crystal, system, theory, remark, "layer-resolved carrier fraction (layer 3 from the bottom, ne = 1×10¹³ cm⁻²)", "layer-resolved carrier fraction (layer 4 from the bottom, ne = 1×10¹³ cm⁻²)", "layer-resolved carrier fraction (layer 1 from the bottom, ne = 3×10¹³ cm⁻²)", "layer-resolved carrier fraction (layer 2 from the bottom, ne = 3×10¹³ cm⁻²)", "layer-resolved carrier fraction (layer 3 from the bottom, ne = 3×10¹³ cm⁻²)", "layer-resolved carrier fraction (layer 4 from the bottom, ne = 3×10¹³ cm⁻²)"
4-layer MoSe2 with AbA BcB AbA BcB stacking, "planes listed from the bottom, A/B/C for anions, doped via symmetric top and back gates, Fermi-Dirac smearing of 300 K, atomic coordinates frozen", r2SCAN+rVV10, not checked against measurements, 0.36, 0.16, 0.29, 0.21, 0.27, 0.23